{"formula": "gaseous Ta(OEt)2", "case": "name: diethoxotantalum", "xc": "ωB97M-V//ωB97X-D3(BJ)", "remark": "a ground state's spin is unsure", "lowest-energy spin multiplicity": 2}
{"formula": "bare (111)-oriented aluminum surface", "case": "C atom (bonded to 3 H and Si; one of 3 alike) of intact adsorbed SiMe3(NMe2), θ = 0.91 nm⁻²", "xc": "r2SCAN ΔSCF on r2SCAN+rVV10 geometries", "remark": "not checked against measurements; the hole is probably overscreened in this small cell", "C 1s binding energy plus the adsorbate-free surface's work function, minus the 1s binding energy of C bonded to 3 H and one Si in gas-phase Me3SiNMe2 [eV]": -0.54, "screening part of the carbon 1s core-level shift measured from C with 3 H and one Si as bonded neighbours in SiMe3(NMe2) vapour (aligned to the vacuum level by adding the adsorbate-free work function) [eV]": -1.78}
{"formula": "Cu", "sg": "Fm-3m", "case": "interstitial N, under 1 bar of N2, if no compound forms", "xc": "PBEsol on rescaled r2SCAN geometries", "remark": "the same calculation in r2SCAN missed its lab check on heats of solution", "common logarithm of the equilibrium N-to-host atom ratio in solid solution at 100 °C": -29.9, "common logarithm of the equilibrium N-to-host atom ratio in solid solution at 400 °C": -18.6, "common logarithm of the equilibrium N-to-host atom ratio in solid solution at 800 °C": -13.2}
{"formula": "the second transition state in the aqueous cleavage of the Hf-N bond of Hf(OH)3-NHHf(OH)3 (a cluster model of the oxidised surface of a nitride of Hf) by HCl", "case": "3 further explicit waters, etchant at 1 mol/L, its parts already together, a path on which the metal first binds the new group; at this point: Hf-N breaks", "xc": "B3LYP-D4/C-PCM", "distance between the central Hf and the leaving N [Å]": 3.436, "absolute value of the imaginary frequency [cm⁻¹]": 80}
{"formula": "isolated neutral Sr–Pd atom pair", "case": "lowest-lying state found, central collision (b = 0), energy in the centre-of-mass frame", "xc": "scalar-relativistic r2SCAN", "remark": "not checked against measurements", "closest-approach distance at 1 eV [Å]": 1.832, "closest-approach distance at 3 eV [Å]": 1.749, "closest-approach distance at 10 eV [Å]": 1.588, "closest-approach distance at 30 eV [Å]": 1.386, "closest-approach distance at 100 eV [Å]": 1.134, "closest-approach distance at 300 eV [Å]": 0.910}
{"formula": "gas-phase dissociative electron attachment e⁻ + PtMe → Pt⁻ + CH3", "xc": "r2SCAN-D4//ωB97X-D3(BJ)", "remark": "not checked against measurements", "thermodynamic threshold (T = 0 K) [eV]": 0.89}
{"formula": "gas-phase reaction SiMe3(NEt2) + H2O → SiMe3(OH) + HNEt2", "xc": "PBE0-D3(BJ)", "absolute value of the TS imaginary frequency [cm⁻¹]": 637, "breaking O-H bond length in the transition state [Å]": 1.346, "breaking Si-N bond length in the transition state [Å]": 1.892, "d(N-H) of the forming bond in the transition state [Å]": 1.155, "d(Si-O) of the forming bond in the transition state [Å]": 2.214}
{"formula": "the reaction MoOCl4(g) + 3 SiH4(g) → Mo(s) + 2 SiCl2(g) + SiH3OH(g) + 4 H2(g)", "xc": "rev-vdW-DF2", "remark": "this method missed its lab check, putting depositions too far uphill", "electronic reaction energy ΔEr [eV]": -0.24, "ΔrG at 200 °C, pi = 1 bar for every gas [eV]": -2.32, "ΔrG at 300 °C, pi = 1 bar for every gas [eV]": -2.73, "ΔrG at 400 °C, pi = 1 bar for every gas [eV]": -3.15}
{"formula": "Ca-substituted wurtzite ZnS (16.7% cation-site substitution)", "case": "single-domain, fully relaxed Zn40Ca8S48 supercell, one special quasi-random structure", "xc": "r2SCAN meta-GGA", "remark": "not checked against measurements; uncertain, as one strain is very soft", "piezoelectric charge constant d31 [pm/V]": -6.1, "piezoelectric charge constant d15 [pm/V]": -6.8}
{"formula": "CH3N(CH2)CH3 adsorbed on the W(110) surface", "xc": "r2SCAN+rVV10//rev-vdW-DF2", "remark": "the same calculation in rev-vdW-DF2 missed its lab check", "formation energy relative to CH4(g), NH3(g) and H2(g) [eV]": 1.36}
{"formula": "the reaction CH3OH* → CH3* + OH* on Ru(0001) precovered with 1.3 (EtCp) per nm²", "case": "1.59 nm² cell", "xc": "rev-vdW-DF2", "remark": "not checked against measurements", "energy change of the surface reaction, each species adsorbed on its own [eV]": -0.86}
{"formula": "metallic rhodium", "sg": "Fm-3m, no. 225", "case": "freestanding 0.4-nm-thick (110)-oriented thin film, number of atomic layers: 3, T: 300 K, transport axis: [1-10]", "xc": "RPBE on rescaled r2SCAN geometries", "remark": "not checked against measurements; functionals differ widely on its moments", "ballistic conductance per unit width [G₀/nm]": 9.12, "ballistic conductance normalised to cross-sectional area [×10¹⁵ S/m²]": 1.73, "Sharvin conductance per unit area relative to the bulk value": 0.765, "conductivity ratio σ/σ_bulk assuming equal, constant relaxation times": 0.631, "percentage of ballistic conductance carried by majority-spin electrons [%]": 55}
{"formula": "amorphous In-Ga-Zn oxide (In:Ga:Zn = 5:1:6)", "case": "In atom (bonded to 5 O at 2.04 to 2.24 Å), defect-free, quenched sample 3", "xc": "HSE06 on r2SCAN geometries", "remark": "such values missed their lab check, which had only other elements; a learned potential made the glass", "C_Q(¹¹⁵In) [MHz]": -155}
{"formula": "aqueous C5H12NO2S⁺", "case": "singlet, protonated at amine N and carboxyl O; ligand, in any protonation state: L-methioninate", "xc": "B3LYP-D4/C-PCM with 12 explicit outer waters", "average number of solute–outer water hydrogen bonds with the solute as donor": 3, "average number of HBs accepted from the outer solvating waters": 2}
{"formula": "the gas-phase dissociative ionization e⁻ + RuH(PF3)4 → RuH(PF3)3⁺ + PF3 + 2 e⁻", "xc": "ωB97M-V//ωB97X-D3(BJ)", "remark": "not checked against measurements", "thermodynamic threshold (T = 0 K) [eV]": 8.95}
{"formula": "ZB GaN containing 4.17% zinc and 4.17% titanium (cation basis)", "case": "relaxed lattice parameters and positions (zero stress), one Ga44Zn2Ti2N48 SQS, no configurational averaging", "xc": "DFT (PBEsol)", "remark": "not checked against measurements", "lattice constant a [Å]": 4.505}